Computed values

At the HSE06 level, BeCd₄Se₃Te₂ (space group Imm2) shows a theoretical lowest direct band-gap energy E_dir of 1.397 eV and a hole effective mass (harmonic mean over directions) of 0.288 mₑ.
According to HSE06, Mo₂CrS₂Se₄ (space group P3m1) (biaxial ε∥ = -2%, (0001) plane) (remark: not the ground state; doubtful: the gap is so narrow that the bands may be crossed or inverted) has a theoretical lowest direct band-gap energy E_dir of 0.102 eV.
According to HISS, NaIn3P2Te2 (space group P-4m2) (-1% biaxial strain in the (001) plane) has a theoretical lowest direct band-gap energy E_dir of 1.634 eV, a strain energy per atom of 1.368 meV atom⁻¹ and a mean in-plane stress (negative in compression) of -0.722 GPa.
According to HSE06, Ba₃SrTaNbSe₉ (space group P3m1) has a theoretical lowest direct band-gap energy E_dir of 0.748 eV.